Simulation summary

formula	symmetry	case	functional	remark	result
MgCd3Zn2Te2S4	Cm	-	DFT-PBEsol	-	ΔHf -0.67 eV atom⁻¹
orthorhombic Ni₁₂Co₅Fe	Cmmm, no. 65	neutral Fe antisite on the Co site (site 2 of 3), 36-atom cell	DFT (r2SCAN)	-	DOS within ~0.4 eV of EF 0.834 states/eV per atom; spin polarization ratio near the Fermi energy -68.23 %; total magnetization of the cell 42.24 μB; highest spin magnetic moment among all atomic sites 3.081 μB
trigonal WNbTa₂C₂	P3m1, no. 156	(11-20) surface, 4.6 Å film	DFT (r2SCAN)	-	WF 3.63 eV
hexagonal V₄GeSiN₂	P-6m2, no. 187	substitutional Al on the Ge site, 1 in 4	hybrid DFT (HSE06)	-	DOS within ~0.4 eV of EF 0.542 states/eV per atom
monoclinic Sn₄Ge₃Si₉	Pm, no. 6	substitutional Al on the Sn site (next to 2 Si and 2 Sn), 1 in 8	vdW-DF2	doubtful: it includes the strain energy of another functional's geometry	energy of substitution -0.67 eV
Y2RhNi3Ga4	C222	Hg substituting for Ga (site 1 of 3), 1 in 12	PET-OMat-S (machine-learned potential)	-	energy of substitution 1.26 eV
monoclinic AuScBaSe₃	P2₁/m, no. 11	neutral Au antisite on the Se site (next to 3 Au, 2 Ba and 1 Sc), 24-atom cell, from the pure elements	vdW-DF	doubtful: it includes the strain energy of another functional's geometry	E_form 1.56 eV
tetragonal ZnNi₃La₂Si₄	P-4m2, no. 115	neutral Si self-interstitial, 30-atom cell	DFT-PBEsol	-	DOS within ~0.4 eV of EF 0.348 states/eV per atom
trigonal Sn₂Ti₂SSe₇	P3m1, no. 156	neutral Se self-interstitial, 36-atom cell	rVV10	doubtful: the cells may differ in a second way, such as a distortion that only some of them made, so their differences needn't come from the stated change	DOS within ~0.4 eV of EF 0.386 states/eV per atom
trigonal Al₅InAs₃Sb₃	P3m1, no. 156	-	vdW-DF-cx	-	calculated maximum gap around the Fermi energy 0.451 eV; calculated occupied-unoccupied gap 0.451 eV
orthorhombic HfBaSe₃	Cmcm, no. 63	(010) surface, 10.7 Å film	WC	-	EA 4.07 eV
trigonal TiHfN	P3m1, no. 156	(11-20) surface, 9.3 Å film	SOGGA	-	calculated energy band gap 0.00 eV
rhombohedral Lu₂Te₃	R-3, no. 148	(11-20) surface, 14.6 Å film	DFT-PBEsol	-	EA 4.68 eV
tetragonal SnRaLiNaSe₄	I-4, no. 82	-	PET-MAD-S 1.6 (machine-learned potential)	-	atomic volume 29.9 Å3/atom
rhombohedral HfGaCr₃Se₈	R3m, no. 160	-	r2SCAN+rVV10	-	calculated maximum gap around the Fermi energy 0.226 eV; calculated occupied-unoccupied gap 0.226 eV
tetragonal Zn₂Rh₂Y	P4/mbm, no. 127	(100) surface, 14.4 Å film	rev-vdW-DF2	-	calculated energy band gap 0.00 eV
orthorhombic AlPd₂	Pnma, no. 62	(100) surface, 10.8 Å film	hybrid DFT (HSE06)	-	calculated energy band gap 0.00 eV
Ag₂BaGe₂	-	(100) slab, about 9 Å thick, with Au for the outermost Ag	DFT (r2SCAN)	-	WF 3.77 eV
MnCo2Sn	Fm-3m	Sb substituting for Mn, 1 in 8	PBEsol+DMFT	-	maximum long-time d-shell magnetic moment in the paramagnetic phase 3.565 μB; max. d-shell μ_inst 3.712 μB
trigonal CeLi₃Sb₂	P-3m1, no. 164	(10-10) surface, 7.9 Å film	DFT-PBEsol	-	highest spin magnetic moment among all atomic sites 0.855 μB
rhombohedral Co₈V₅	R-3m, no. 166	(10-11) surface, 7.8 Å film	DFT (r2SCAN)	doubtful	DOS within ~0.2 eV of EF 1.005 states/eV per atom; spin polarization ratio near the Fermi energy -21.57 %; highest spin magnetic moment among all atomic sites 2.297 μB
Mg5Si3	I4/mcm	Pb substituting for Mg (5-fold site), 1 in 40	DFT-PBEsol	-	energy of substitution 0.68 eV
SiP	-	neutral P antisite on the Si site in a sheet, 64-atom cell, P-rich	r2SCAN+D3(BJ)	-	E_form 1.29 eV
Ga3AlPAs3	P3m1	(11-20) surface, 5.9 Å film	HISS+SOC	-	EA 4.32 eV
rhombohedral Zn₄KP₃	R-3m, no. 166	(11-20) surface, 10.0 Å film	DFT (LDA)	doubtful: it includes the strain energy of another functional's geometry	specific surface energy 0.63 J m-2
TlCdSbCl6	P312	(11-20) surface, 13.7 Å film	TASK	-	calculated direct gap Eg,dir 4.260 eV
monoclinic ZnAgAu₆Sr₂	C2/m, no. 12	neutral Au vacancy defect (site 2 of 2), 30-atom cell, from the pure elements	PET-OMAD-S (machine-learned potential)	-	E_form 0.96 eV
orthorhombic Cu₃NiCo₃	Imm2, no. 44	(010) surface, 7.0 Å film	DFT (r2SCAN)	-	specific surface energy 2.16 J m-2
monoclinic CrAs₂	C2/m, no. 12	(100) surface, 7.6 Å film	DFT-PBEsol	-	DOS within ~0.2 eV of EF 0.505 states/eV per atom; spin polarization ratio near the Fermi energy -0.41 %; highest spin magnetic moment among all atomic sites 1.371 μB
cubic Al₄ZrHf	F-43m, no. 216	neutral Hf vacancy defect, 24-atom cell, from the pure elements	MS-B86bl	-	E_form 2.77 eV
rhombohedral InZnAsTe	R3m, no. 160	(11-20) surface, 4.3 Å film	DFT (LDA)	-	EA 3.62 eV
Hf5ZrRu6	Cmmm	(010) surface, 6.8 Å film	GAM	doubtful	DOS within ~0.2 eV of EF 0.668 states/eV per atom